r2SCAN run on Nb [Im-3m], interstitial H paired with interstitial O, supercell size: 108 sites finished: H–O separation in the most stable configuration found = 4.08 angstrom